| crystal | system | method | distance from As to O (the nearest O among the neighbors of As and of its starting site) [Å] | stretching force constant between As and O (the nearest O among the neighbors of As and of its starting site) [eV/Å²] | distance from As to O (the 2nd nearest O among the neighbors of As and of its starting site) [Å] | stretching force constant between As and O (the 2nd nearest O among the neighbors of As and of its starting site) [eV/Å²] | distance from As to O (the 3rd nearest O among the neighbors of As and of its starting site) [Å] | stretching force constant between As and O (the 3rd nearest O among the neighbors of As and of its starting site) [eV/Å²] |
|---|---|---|---|---|---|---|---|---|
| baddeleyite (zirconium dioxide) | As(O), O_3c site, defect charge +5, As relaxed to an interstitial-like position next to the vacated site | HSE06 hybrid DFT | 1.80 | 17.3 | 1.81 | 14.5 | 1.88 | 6.4 |